Calculated properties

Q: What does PET-MAD, by classical dynamics give for Rb<sub>3</sub>CaH<sub>5</sub> [No. 123] (element: H, temperature: 600, vacancies: 2) (remark: an upper limit)?
A: The log₁₀ D*(H) (value or upper bound, 600 K, 2% H vacancies, uMLIP MD) is -6.70 cm²/s and the log₁₀ H-ion conductivity (or upper bound) at 600 K with 2% H vacancies from MD with a universal interatomic potential is -1.68 S/cm.